Calculated properties

According to r2SCAN, FePt₇Cu₄ (C2/m) has an average volume of iron atoms by Bader partitioning of 9.6 Å³, an average volume of platinum atoms by Bader partitioning of 16.7 Å³ and an average volume of copper atoms by Bader partitioning of 10.3 Å³.

At the r2SCAN+rVV10 level, C28H18N4O2 (P-1) shows an average volume of carbon atoms by Bader partitioning of 10.2 Å³, an average volume of hydrogen atoms by Bader partitioning of 6.3 Å³, an average volume of oxygen atoms by Bader partitioning of 14.3 Å³ and an average volume of nitrogen atoms by Bader partitioning of 22.3 Å³.

According to r2SCAN, Ni₂PdGe₂ (Immm) has an average volume of nickel atoms by Bader partitioning of 11.3 Å³, an average volume of palladium atoms by Bader partitioning of 16.7 Å³ and an average volume of germanium atoms by Bader partitioning of 14.0 Å³.

At the r2SCAN+U level, Na₄Ni₅(PO₄)₂(P₂O₇)₂ (P2₁/c) shows an average volume of sodium atoms by Bader partitioning of 8.7 Å³, an average volume of nickel atoms by Bader partitioning of 9.1 Å³, an average volume of phosphorus atoms by Bader partitioning of 2.8 Å³ and an average volume of oxygen atoms by Bader partitioning of 14.7 Å³.

According to r2SCAN, CsPt(SO4)2 (P-1) has an average volume of cesium atoms by Bader partitioning of 34.7 Å³, an average volume of platinum atoms by Bader partitioning of 21.1 Å³, an average volume of sulfur atoms by Bader partitioning of 3.7 Å³ and an average volume of oxygen atoms by Bader partitioning of 16.0 Å³.

According to r2SCAN, CoNiZn₆ (I4/mmm) has an average volume of cobalt atoms by Bader partitioning of 12.4 Å³, an average volume of nickel atoms by Bader partitioning of 12.7 Å³ and an average volume of zinc atoms by Bader partitioning of 13.0 Å³.

According to r2SCAN+rVV10, C12H10O2S2 (P21/c) has an average volume of carbon atoms by Bader partitioning of 10.1 Å³, an average volume of hydrogen atoms by Bader partitioning of 6.7 Å³, an average volume of oxygen atoms by Bader partitioning of 15.8 Å³ and an average volume of sulfur atoms by Bader partitioning of 22.8 Å³.

At the r2SCAN level, Cu3Ag7 (Cm) shows an average volume of copper atoms by Bader partitioning of 12.4 Å³ and an average volume of silver atoms by Bader partitioning of 16.9 Å³.

At the r2SCAN+U level, NaTlNpCl6 (P-31c) shows an average volume of sodium atoms by Bader partitioning of 9.3 Å³, an average volume of thallium atoms by Bader partitioning of 34.1 Å³, an average volume of neptunium atoms by Bader partitioning of 18.4 Å³ and an average volume of chlorine atoms by Bader partitioning of 36.3 Å³.

According to r2SCAN, FeRh2Ir9 (P4/mmm) has an average volume of iron atoms by Bader partitioning of 9.0 Å³, an average volume of rhodium atoms by Bader partitioning of 12.6 Å³ and an average volume of iridium atoms by Bader partitioning of 14.8 Å³.

At the r2SCAN+rVV10 level, Ra₂VSe₄ (P2₁/m) shows an average volume of radium atoms by Bader partitioning of 31.6 Å³, an average volume of vanadium atoms by Bader partitioning of 11.2 Å³ and an average volume of selenium atoms by Bader partitioning of 36.8 Å³.

At the r2SCAN+rVV10 level, Fr₃RhO₃ (P2₁/m) shows an average volume of francium atoms by Bader partitioning of 37.7 Å³, an average volume of rhodium atoms by Bader partitioning of 21.4 Å³ and an average volume of oxygen atoms by Bader partitioning of 16.9 Å³.